## bare β-Si3N4(10-10), surface N atom (bonded to 3 Si; 2.0 Å below the adsorbate-free surface's top heavy atom; N-Si 1.72 to 1.75 Å) beside reacted SiH4 (split into SiH3 (on N) and H (on Si)), coverage 0.76 per nm²
PBEsol ΔSCF on r²SCAN+rVV10 geometries results
remark: its lab check passed, but had no case like this; other products may be lower
core-level N 1s binding energy (from the vacuum level of the adsorbate-free surface, calibrated to one measured line): 402.93 eV
core-level N 1s binding-energy shift (relative to the substrate's own line): -0.73 eV

## fluorine-terminated m-HfO2(001) with a bridging F density of 7.6 nm⁻², N atom (bonded to 2 C and Hf) of intact adsorbed HfCp(NMe2)3, at a coverage of 0.95/nm²
PBEsol ΔSCF on r²SCAN+rVV10 geometries results
remark: its lab check passed, but had no case like this; one of several forms of this termination; the surface is metastable, as it has a lower form
core-level N 1s binding energy (from the vacuum level of the adsorbate-free surface, calibrated to one measured line): 403.58 eV

## clean p(2×2)-reconstructed Si0.5Ge0.5(100) surface with asymmetric dimers, N atom (bonded to 3 Si, and to Si of the surface) of intact adsorbed trisilylamine, at a coverage of 0.82/nm²
r²SCAN ΔSCF on r²SCAN+rVV10 geometries results
remark: its lab check passed, but had no case like this; one random arrangement of the alloy; at best metastable, as a reacted form is lower
core-level N 1s binding energy (from the vacuum level of the adsorbate-free surface, calibrated to one measured line): 404.15 eV

## TiN(111) with a full NH adlayer extending the nitrogen sublattice, N atom (bonded to N and 3 Ti of the surface) of adsorbed atomic N, at a coverage of 1.08/nm²
PBEsol ΔSCF on r²SCAN+rVV10 geometries results
remark: its lab check passed, but had no case like this; an idealized termination; a bond of the surface opens
core-level N 1s binding energy (from the Fermi level, calibrated to one measured line): 397.66 eV
core-level N 1s binding-energy shift (relative to the substrate's own line): 0.22 eV